Compound	System	Theory	Remark	Result
reduced-density amorphous InGaZnO4 (ρ = 4.75 g cm⁻³)	In atom (bonded to 5 O at 2.04 to 2.27 Å), quenched, defect-free, sample ID 4	r2SCAN	such values missed their lab check, which had only other elements; a learned potential made the glass	¹¹⁵In C_Q 243 MHz; quadrupole asymmetry parameter η 0.87
amorphous multicomponent oxide with In, Ga and Zn cations in a mole ratio of 4:2:3	In atom (bonded to 5 O; 3.87 Å from the defect) at an O vacancy (charge 0; the missing O was bonded to 2 In, 1 Ga and 1 Zn; nearest metals In at 1.7 Å, Zn at 1.9 Å, In at 2.5 Å, Ga at 2.6 Å and Zn at 3.5 Å)	r2SCAN	such values missed their lab check, which had only other elements; a learned potential made the glass; it may ionize in a larger cell	¹¹⁵In C_Q -262 MHz; quadrupole asymmetry parameter η 0.65
amorphous In2O3	In atom (bonded to 5 O at 2.06 to 2.33 Å), defect-free, quenched sample 1	r2SCAN with semicore states	such values missed their lab check, which had only other elements; a learned potential made the glass	¹¹⁵In C_Q 105 MHz